Computed values

Compound & Symmetry & Method & Atomic volume [Å³/atom] \\
\hline
orthorhombic CuCdSi$_{3}$As$_{5}$ & C222$_{1}$ & r2SCAN+rVV10 & 21.7 \\
NiV2Cl6 & C2/m & r2SCAN+U & 22.3 \\
Mn2SnSb & Pnma & r2SCAN & 21.1 \\
tetragonal Ge$_{2}$SiO$_{6}$ & I-42d & HSE06 & 16.0 \\
K11Co13O24 & P1 & r2SCAN+U & 14.7 \\
orthorhombic Th$_{2}$ZrNbSb$_{2}$ & Immm & r2SCAN & 26.2 \\
Pt3C & C2/m & r2SCAN & 13.7 \\
tetragonal V$_{2}$Cr$_{3}$Si & P4$_{2}$/mmc & r2SCAN & 12.0 \\
orthorhombic Co$_{12}$Rh$_{3}$Pt & Imm2 & revTPSS & 11.5 \\
tetragonal SrPbAs$_{2}$ & I-42d & r2SCAN+rVV10 & 31.3 \\
triclinic SrGdCoMnO$_{6}$ & P1 & r2SCAN+U & 11.2 \\
tetragonal LuMgFe$_{4}$Si$_{4}$ & P4/mmm & r2SCAN & 14.6 \\